Computed values

Within HSE06, the (010) surface of LaInO3 [P21/m] (8.2 Å film) is found to have a VBM depth below vacuum of 6.11 eV.
Within PBEsol, a Zn atom occupying a Cu lattice site in rhombohedral AgCuF$_{6}$ [R-3] (1 in 4) is found to have a total spin moment per cell of 1 μB and a largest on-site spin moment of 0.441 μB.
Within HSE06, Se substituting for Br (next to 3 Sc and 1 Y) in Y2Sc2BBr5 [C2/m] (1 in 15) is found to have an energy of substitution of -0.45 eV.
hexagonal YZrB$_{4}$ [P6/mmm] was studied in PET-MAD-S 1.6 (machine-learned potential), where its V/N equals 11.2 Å3/atom.